Computed values

VNbCr₂LiO₈ [Cc, #9] was studied in r2SCAN+U, where its energy of the lowest non-altermagnetic order relative to the lowest altermagnetic order equals 0.0 meV per magnetic atom. GaBe₅Fe₅Si₄ [I4, #79] was studied in r2SCAN meta-GGA, where its magnetic moment per atom equals 0.00 μB/atom. Within r2SCAN meta-GGA, Sr3ScTiO6 [R-3c] is found to have a density of 4.95 g/cm3 and a cohesion energy of 6.11 eV atom⁻¹. Nb₂GaAgS₅ [Pm, #6] was studied in r2SCAN+rVV10, where its E_form equals -0.95 eV atom⁻¹.